First-principles data

Task: estimate the r²SCAN result for SiC (F-43m) (in tension along [100], other stresses relaxed).
Answer: d(Si–C) of the most stretched bond at tensile strain ε = 12.5% 1.944 Å, d(Si–C) of the most stretched bond at tensile strain ε = 15% 1.959 Å, d(Si–C) of the most stretched bond at tensile strain ε = 17.5% 1.975 Å, d(Si–C) of the most stretched bond at tensile strain ε = 20% 1.993 Å, d(Si–C) of the most stretched bond at tensile strain ε = 22.5% 2.011 Å and d(Si–C) of the most stretched bond at tensile strain ε = 25% 2.031 Å